First-principles data

a surface of NC–Si(O)–O–Si–OH dimers was studied in VASP (PBE, half hole), where its Si 2p CLS (right atom) equals 1.60 eV.
Within r2SCAN+rVV10, LiGeBr<sub>3</sub> in R-3 is found to have a calculated min. direct gap of 3.31 eV.